pristine Mo(110), reaction OctSH → C8H17S* + H* (by S-H scission; OctSH = 1-octanethiol), 1.54 nm² cell, gas at 10 Pa; transition-state theory on rev-vdW-DF2//r2SCAN+rVV10 (remark: this method missed its lab check on sticking probabilities; an upper limit; no saddle was found); base-10 logarithm of the reactive sticking coefficient, 250 °C: 0.0
a-HfO2 (6.7 OH/nm²), reaction O-H* + ZrCp(NMe2)3 → O-Zr(C5H5)(NMe2)2* + HNMe2 (ZrCp(NMe2)3 = (cyclopentadienyl)tris(dimethylamido)zirconium), 1.19 nm² cell, gas at 10 Pa; transition-state theory on rev-vdW-DF2//r2SCAN+rVV10 (remark: this method missed its lab check on sticking probabilities; an upper limit; no saddle was found; one patch of a glass that a learned potential made); base-10 logarithm of the reactive sticking coefficient, 250 °C: 0.0
protonolysis channel of the gas-phase TiBr4 + (CH3)3CNH2 reaction leading to Ti((CH3)3CNH)Br3 + HBr; transition-state theory with Eckart tunneling on ωB97M-V//ωB97X-D3(BJ) (remark: this method missed its lab check on rates); log10(k∞/k_coll) at 100 °C: -12.4; log10(k∞/k_coll) at 200 °C: -11.0; log10(k∞/k_coll) at 300 °C: -10.0; log10(k∞/k_coll) at 400 °C: -9.3
gas-phase reaction Al(CH3)3 + Si(OCH3)(OSiH3)3 → Al(OSi(OSiH3)3)(CH3)2 + C2H6, second reactant: a molecular model of a methoxy group; surface modeled: silica; transition-state theory with Eckart tunneling on ωB97M-V//ωB97X-D3(BJ) (remark: not checked against measurements); log10(k∞/k_coll) at 100 °C: -30.4; log10(k∞/k_coll) at 200 °C: -25.3; log10(k∞/k_coll) at 300 °C: -22.0; log10(k∞/k_coll) at 400 °C: -19.6